According to HSE, an Os$_{Zr}$ center in monoclinic ZrO$_2$ (net spin 2 μB at charge 0 and 1 μB at charge -1) has a mass-weighted displacement ΔQ between the charge states (0/-1) of 1.48 amu^½ Å and a largest displacement of an atom between the charge states (0/-1) of 0.15 Å. According to harmonic transition-state theory on rev-vdW-DF2, the surface reaction AlF(ads) + H(ads) → Al(ads) + HF(ads) on Al/Co-terminated CoAl(110) (remark: this method missed its lab check on barriers) has a log10 of the forward rate constant in s⁻¹ (200 °C, per site at unit coverages) of -16.0, a log10 of the forward rate constant in s⁻¹ (300 °C, per site at unit coverages) of -10.8, a log10 of the forward rate constant in s⁻¹ (400 °C, per site at unit coverages) of -7.2 and a log10 of the backward rate constant in s⁻¹ (300 °C, per site at unit coverages) of 12.5. According to HSE, a nearest-neighbor H$_{i}$–F$_{O}$ pair in rhombohedral LaAlO$_3$ (R$\bar{3}$c, rhombohedral) (in its lowest form at each charge) (remark: rough, as the host's stress is far from linear; the pair may not be bound; not checked against measurements) has a relaxation volume (charge +2, Fermi level at the valence band top) of 5.3 Å³, a relaxation volume (charge +2, Fermi level at the conduction band bottom) of 2.4 Å³, a slope of the formation energy with tensile biaxial strain in the (001) plane (charge +2, Fermi level at the valence band top) of -104 meV/%, a slope of the formation energy with tensile strain under uniaxial stress along [100] (charge +2, Fermi level at the valence band top, minimum over orientations) of -67 meV/% and a slope of the formation energy with tensile strain under uniaxial stress along [100] (charge +2, Fermi level at the valence band top, maximum over orientations) of 47 meV/%. At the PBEsol on r2SCAN geometries level, the hexagonal stacking band of 4 layers on (111) in CdSe (F$\bar{4}$3m, cubic) (both faces together) shows a step in an electron's potential energy across the fault (going towards the cation face) of 0.088 eV. At the transition-state theory on PBE0-D3(BJ) level, the gas-phase reaction Mo(OMe)5 → MoH(OMe)4 + HCHO (remark: not checked against measurements; the saddle lies below the separated products) shows a log10 of the high-pressure rate constant in s⁻¹ (200 °C) of -8.6, a log10 of the high-pressure rate constant in s⁻¹ (300 °C) of -4.8 and a log10 of the high-pressure rate constant in s⁻¹ (400 °C) of -2.1. According to HSE, O vacancy near the amorphous HfO$_2$/amorphous InGaZn$_4$O$_7$ interface (2.0 Å into the amorphous InGaZn4O7 from interface 2, at a site bonded to 1 Ga + 1 In + 2 Zn) (remark: one site in one model; the defect moves or rebonds away from this site; includes a wider rearrangement of the stack; not converged with the cell's size; a lower structure may be missing; this method missed its lab check) has an effective correlation energy U (charge +1) of -1.76 eV. At the r²SCAN level, an O atom (bonded to 3 In and 1 Zn; 3.64 Å from the defect) at interstitial H (charge +1; as a hydroxyl; nearest metals In at 2.5 Å, In at 2.7 Å, Zn at 2.7 Å, In at 2.9 Å and In at 3.1 Å) in amorphous multicomponent oxide with In, Ga and Zn cations in a mole ratio of 10:1:1 (remark: not checked against measurements; a learned potential made the glass; without the cell's charged background, about 0.2 eV higher per unit of positive charge; with the core hole its sign may differ) shows an initial-state O 1s binding-energy shift (relative to its element's mean in the defect-free film) of 0.44 eV and an initial-state O 1s binding-energy shift (relative to the same atom without the defect) of 0.30 eV. According to r²SCAN, an In atom (bonded to 5 O; 3.77 Å from the defect) at an O vacancy (charge +2; the missing O was bonded to 4 In and 1 Zn; nearest metals Zn at 2.2 Å, In at 2.5 Å, In at 2.6 Å, In at 2.7 Å and In at 2.8 Å) in amorphous In-Zn oxide (In:Zn = 5:1) (remark: not checked against measurements; a learned potential made the glass; without the cell's charged background, about 0.2 eV higher per unit of positive charge; with the core hole its sign may differ) has an initial-state In 1s binding-energy shift (relative to its element's mean in the defect-free film) of 0.06 eV and an initial-state In 1s binding-energy shift (relative to the same atom without the defect) of 0.27 eV. At the TASK level, an O vacancy near the interface of HfO$_2$/SiO$_2$ on the Si(001) substrate (0.1 Å into the amorphous SiO2 from interface 2, the first interface of SiO2 with HfO2, at a site bonded to 2 Hf + 1 Si) (remark: one site in one model; not converged with the cell's size; the same calculation in HSE06 missed its lab check) shows a transition level above valence band of Si (+2/0) of 0.31 eV. According to HSE06 on r2SCAN geometries, an O atom (bonded to 2 In and 1 Ga; 3.37 Å from the defect) at interstitial H (charge +1; as a hydroxyl; nearest metals Ga at 2.5 Å, In at 2.8 Å, In at 2.9 Å, In at 3.0 Å and In at 3.0 Å) in amorphous InGaZnO4 of low density (4.75 g/cm³) (remark: such values missed their lab check; a learned potential made the glass; includes a lasting rearrangement of the glass) has a quadrupole coupling C_Q of ¹⁷O of -4.15 MHz. At the optB88-vdW//rev-vdW-DF2 level, the reaction Rh(Cp)* + O* → Rh(cyclo[CCHCHCHCH])* + OH* on Rh(211) (remark: the same calculation in rev-vdW-DF2 missed its lab check) shows an activation barrier from the separately adsorbed reactants of 1.26 eV. At the r2SCAN+rVV10//rev-vdW-DF2 level, the SiIOC(CH$_3$)(CHC(CH$_3$)(O)) adsorbate on the Si-terminated IrSi(011) slab (bulk lattice constants b < a < c) (remark: the same calculation in rev-vdW-DF2 missed its lab check) shows a formation energy (against CH4(g), H2O(g), SiH4(g), HI(g) and H2(g)) of 0.91 eV. At the rev-vdW-DF2 level, the reaction H2O* → OH* + H* on Si-terminated CoSi2(111) precovered with 5.4 SiCl per nm² (1.12 nm² cell) (remark: not checked against measurements) shows a reaction energy (each species adsorbed separately) of -0.45 eV. According to r2SCAN+rVV10//rev-vdW-DF2, the reaction H2* → 2 H* on Mo(110) precovered with 2.3 (Cp) per nm² (1.75 nm² cell) (remark: the same calculation in rev-vdW-DF2 missed its lab check on clean surfaces' barriers; the clean surface's value is doubtful; the clean surface's cell may differ in width) has an energy of the transition state less that on the clean surface, both relative to the gas of -0.07 eV. At the PBE0-D3(BJ)//ωB97X-D3(BJ) level, the gas-phase dissociative ionization e⁻ + CuCp2 → CuCp⁺ + Cp + 2 e⁻ (remark: not checked against measurements) shows a thermochemical threshold energy at 0 K of 9.52 eV. According to r2SCAN+rVV10, monoclinic (P21/c) ZrO2 with Si on 6.25% of the cation sites and Ti on 6.25% of the cation sites (stress-free, one quasi-random Zr28Si2Ti2O64 cell) (remark: not checked against measurements; the monoclinic phase is strongly distorted) has a mean optical permittivity of 4.86.